Simulation summary

Calculations on the neutral H vacancy in KSrRhH6 (F-43m) (36 atoms/cell) with TASK yield a computed occupied-unoccupied gap of 1.865 eV. Calculations on a Ge dopant on a Sb site (next to 4 Ga) in InGa3Sb4 (Pmm2) (1 out of 16) with PBEsol+D3 yield a computed occupied-unoccupied gap of 0.000 eV. Calculations on a Mo dopant on an In site (site 1 of 3) in In7Te10 (R32) (1 out of 14) with PBEsol yield a computed occupied-unoccupied gap of 0.000 eV. Calculations on the neutral As vacancy in Rb2GeAs2 (Ibam) (30 atoms/cell) with AM05 yield a computed occupied-unoccupied gap of 0.223 eV.